Computed values

ordered Sn₀.₃Si₀.₇ in R3m, -2.4% biaxial strain in the (0001) plane, other dimensions held
functional: r2SCAN
remark: without LO-TO splitting
ω_max(Γ): 501 cm^-1

ordered GaP₀.₇₅As₀.₂₅ in P-4m2, on the lattice of In4P3As
functional: SevenNet-l3i5 (machine-learned potential)
remark: without LO-TO splitting
ω_max(Γ): 266 cm^-1